First-principles data

crystal	symmetry	theory	result
LaCoSb2	P4/nmm	r²SCAN	number of 5s electrons per antimony atom in filled states 1.6; centre of gravity of the occupied Sb 5s states with respect to the Fermi energy -9.52 eV; number of 5p electrons per antimony atom in filled states 3.5; centre of gravity of the occupied Sb 5p states with respect to the Fermi energy -2.96 eV
Cs8HBr4Cl3	R-3m, #166	r2SCAN with spin–orbit coupling	r2SCAN Eg w/ SOC 3.55 eV
ScGaAl	Pnma, #62	r²SCAN	average Bader volume of Sc 12.3 Å³; average Bader volume of Ga 28.1 Å³; average Bader volume of Al 13.6 Å³
Sr2PtCu	R3m, #160	r2SCAN+rVV10	average Bader volume of Sr 35.0 Å³; average Bader volume of Pt 34.7 Å³; average Bader volume of Cu 21.1 Å³
C8H4F6N4Zn	P6_4, #172	r2SCAN+rVV10	energy above the hull (EAH) 264 meV/atom; energy of cohesion 4.91 eV atom⁻¹; density 2.11 g/cm3
C24H26N4O6S2	P-1, #2	r2SCAN with spin–orbit coupling	spin splitting ΔEVB 0.00 meV; k-linear spin-splitting coefficient of the valence band 0.00 eV Å; magnitude of the conduction-band spin splitting 0.00 meV; conduction-band spin-splitting coefficient α 0.00 eV Å
CsPuBr5	P-1, #2	r2SCAN+rVV10	enthalpy of formation -1.75 eV atom⁻¹
LaMgFeSnO6	Pc	r2SCAN+U	average Bader volume of Mg 5.4 Å³; average Bader volume of La 17.1 Å³; average Bader volume of Fe 7.6 Å³; average Bader volume of Sn 9.7 Å³; average Bader volume of O 13.1 Å³
Mg3Pd4Ga2	P-3m1, #164	r²SCAN	λ_dip (reflectance) 460 nm; reflectance at the dip minimum 31 %
Gd3Mg3TlIn2	P-62m, #189	r²SCAN	density of states at the Fermi level 0.12 per eV per atom
BiMgO(AsO4)	P-1, #2	HSE	calculated band gap 4.85 eV
(HCl)2(SeCl4)	C2/c, #15	r2SCAN+rVV10 shifted to the HSE06 gap	optical absorption edge at 1 μm⁻¹ (direct transitions only) 3.85 eV; calculated absorption onset relative to the band gap 0.06 eV; optical absorption edge at 10 μm⁻¹ (direct transitions only) 3.85 eV; α_direct at λ = 589 nm 0.00 per μm; ideal solar cell efficiency for a 0.5 μm thick absorber with direct absorption only 0.2 %
InGaAsP	R3m	r2SCAN+rVV10	K/μ 1.83; compressional wave velocity 4.92 km/s; speed of sound (transverse waves) 2.77 km/s; average speed of sound 3.08 km/s; TD 318 K; glass limit of κ_lat 0.70 W m⁻¹ K⁻¹
VPdPt	Cmcm, #63	r²SCAN	minimum V–Pt interatomic distance 2.68 Å; minimum V–Pd interatomic distance 2.72 Å
Li3CaCrN3	R-3, #148	r²SCAN	minimum Cr–N interatomic distance 1.76 Å; minimum Li–N interatomic distance 1.99 Å; minimum Ca–N interatomic distance 2.50 Å
TiNb3C4	Cmmm, #65	r²SCAN	average Ti Bader charge 1.77 e; average Nb Bader charge 1.86 e; average C Bader charge -1.84 e